We ran PBEsol on ScInAl2O6 (R3) (remark: doubtful: it includes the strain energy of another functional's geometry) and found that its energy of mixing ΔE_mix (reference states: ScAlO3 and InAlO3, both in space group R32) is -0.090 meV atom⁻¹.